Y3In2N5 (space group R-3m)
functional: MACE-MPA-0 (machine-learned potential)
C$_{44}$: 69.11 GPa
ν$_{VRH}$: 0.269
polycrystalline longitudinal sound velocity: 6.144 km s⁻¹
transverse acoustic velocity v$_{T}$ in polycrystalline form: 3.456 km s⁻¹
Debye temperature from elastic constants: 474.2 K

HLiO (space group P4/nmm), +2% biaxial strain in the (001) plane
functional: HSE06@PBE
calculated minimum direct energy gap: 6.150 eV

half-Heusler NbCoSb (space group F-43m), +0.8% biaxial strain in the (001) plane
functional: LDA
calculated bandgap energy: 0.00 eV

CuGeMg$_{2}$O$_{4}$ (space group Cm), +0.75% uniaxial strain along [001]
functional: LDA
D(E) averaged from about 0.2 eV below to about 0.2 eV above E$_{F}$: 0.332 states/eV per atom